Computed values

formula & case & functional & remark & shortest Rh-Rh bond length at the adsorbate/surface interface [Å] & closest C(ads)–Rh(surf) contact [Å] & closest H(ads)–Rh(surf) contact [Å] & d$_{max}$(Rh-C) within the adsorbate [Å] & d$_{max}$(C-O) within the adsorbate [Å] & intramolecular Rh–O bond length of the adsorbed species [Å] \\
\hline
RhH(CO)$_4$ adsorbed on O-precovered Rh(111) with 7.9 O atoms per nm² & slab cell with a surface area of 1.01 nm² & rev-vdW-DF2 & a ligand is bound by another atom than usual; the layer rearranges into a higher form than its reference, and a lower one may exist; an adsorbed state may be short-lived; it may split as it lands; the search may have missed a lower arrangement of the layer & 2.92 & 2.02 & 1.71 & 2.07 & 1.21 & 2.36 \\